revPBE+D3 run on BeTe (F-43m) finished: formation energy = -0.24 eV/atom
revPBE run on Ag₂Gd (I4/mmm) finished: formation energy = -0.29 eV/atom
revPBE run on AgAlTe2 (I-42d) finished: formation energy = -0.39 eV/atom
r2SCAN run on ZnCa₂Si₂O₇ (P4̄2₁m) finished: formation energy = -3.00 eV/atom